{"compound": "quartz (SiO2)", "space_group": "P3121, No. 152", "system": "+1.5% biaxial strain in the (0001) plane", "method": "non-SCC DFTB (tight binding)", "lowest optical phonon at the zone centre (negative if imaginary) [cm⁻¹]": 100.5}
{"compound": "InScO3", "space_group": "P3m1", "method": "SevenNet-0 (machine-learned potential)", "lowest optical phonon at the zone centre (negative if imaginary) [cm⁻¹]": 115.5}
{"compound": "FeIr6Au", "space_group": "P4/mmm, No. 123", "method": "MACE-MPA-0 (machine-learned potential)", "lowest optical phonon at the zone centre (negative if imaginary) [cm⁻¹]": 85.28}
{"compound": "D019 YAl3", "system": "-2.4% biaxial strain in the (0001) plane", "method": "LDA", "lowest optical phonon at the zone centre (negative if imaginary) [cm⁻¹]": 140.2}
{"compound": "α-NiS", "space_group": "P63/mmc, No. 194", "method": "AM05", "lowest optical phonon at the zone centre (negative if imaginary) [cm⁻¹]": 98.20}
{"compound": "Na3CuI4", "space_group": "R-3m, No. 166", "method": "PET-OMat-S (machine-learned potential)", "lowest optical phonon at the zone centre (negative if imaginary) [cm⁻¹]": -52.46}
{"compound": "InAl2BP4", "space_group": "P3m1, No. 156", "method": "PBEsol", "lowest optical phonon at the zone centre (negative if imaginary) [cm⁻¹]": 49.29}
{"compound": "InPbSe2", "space_group": "P4/mmm, No. 123", "method": "MACE-MPA-0 (machine-learned potential)", "lowest optical phonon at the zone centre (negative if imaginary) [cm⁻¹]": 31.80}
{"compound": "InGa2P3", "space_group": "I-4m2, No. 119", "method": "r2SCAN+D3(BJ)", "lowest optical phonon at the zone centre (negative if imaginary) [cm⁻¹]": 76.50, "mean electronic relative permittivity": 9.473, "long-wavelength refractive index (mean over directions)": 3.078}
{"compound": "C15 LaNi2", "space_group": "Fd-3m", "system": "-4.5% biaxial strain in the (001) plane, other dimensions held", "method": "PET-OMAD-S (machine-learned potential)", "lowest optical phonon at the zone centre (negative if imaginary) [cm⁻¹]": 114.1}
{"compound": "NbTi5C2N2", "space_group": "C2", "method": "MACE-MPA-0 (machine-learned potential)", "lowest optical phonon at the zone centre (negative if imaginary) [cm⁻¹]": 174.8}
{"compound": "ZrSi7C4Ge4", "space_group": "P3m1, No. 156", "method": "PET-OMAD-S (machine-learned potential)", "lowest optical phonon at the zone centre (negative if imaginary) [cm⁻¹]": -27.23}
{"compound": "corderoite (Hg3S2Cl2)", "space_group": "I213", "system": "at 1 GPa", "method": "PBE", "lowest optical phonon at the zone centre (negative if imaginary) [cm⁻¹]": 23.67}
{"compound": "MoSTe", "space_group": "R3m, No. 160", "system": "at 2 GPa", "method": "LDA", "lowest optical phonon at the zone centre (negative if imaginary) [cm⁻¹]": 166.4}
{"compound": "Ga3AlAs4", "space_group": "P3m1, No. 156", "system": "+2.4% uniaxial strain along [0001]", "method": "r2SCAN", "lowest optical phonon at the zone centre (negative if imaginary) [cm⁻¹]": 56.12}
{"compound": "MoAsBr", "space_group": "R3m, No. 160", "system": "at 1 GPa", "method": "LDA", "lowest optical phonon at the zone centre (negative if imaginary) [cm⁻¹]": 150.3}
{"compound": "ZrTiN2Cl2", "space_group": "Pmm2, No. 25", "method": "PBE+D3(BJ)", "lowest optical phonon at the zone centre (negative if imaginary) [cm⁻¹]": 78.15}
{"compound": "hcp Fe", "system": "+1% biaxial strain in the (0001) plane", "method": "optB88-vdW", "lowest optical phonon at the zone centre (negative if imaginary) [cm⁻¹]": 234.8}
{"compound": "Ni3HgC", "space_group": "Pm-3m", "method": "PBE", "lowest optical phonon at the zone centre (negative if imaginary) [cm⁻¹]": 114.0}
{"compound": "FePdB", "space_group": "Cm, No. 8", "method": "MACE-MPA-0 (machine-learned potential)", "lowest optical phonon at the zone centre (negative if imaginary) [cm⁻¹]": 78.66}
{"compound": "hexagonal WN", "space_group": "P-6m2, No. 187", "method": "PBE", "lowest optical phonon at the zone centre (negative if imaginary) [cm⁻¹]": 453.0}
{"compound": "CuGeSeTe", "space_group": "P4/mmm, No. 123", "method": "PET-OMat-S (machine-learned potential)", "lowest optical phonon at the zone centre (negative if imaginary) [cm⁻¹]": -73.53}
{"compound": "CaSrO4", "space_group": "I422, No. 97", "system": "+3% uniaxial strain along [001]", "method": "r2SCAN", "lowest optical phonon at the zone centre (negative if imaginary) [cm⁻¹]": 164.6}
{"compound": "Na4Cl3Br", "space_group": "I4/mmm, No. 139", "system": "+1.5% biaxial strain in the (100) plane", "method": "PBE", "lowest optical phonon at the zone centre (negative if imaginary) [cm⁻¹]": 70.29, "mean electronic relative permittivity": 2.550, "long-wavelength refractive index (mean over directions)": 1.597}